Calculated properties

Mg4MnNi7 [P2/m], large pair separation by DFT-HSE06 => density of states within about 0.4 eV of the Fermi energy 0.293 states/eV per atom, highest spin moment of any atom 3.921 Bohr magnetons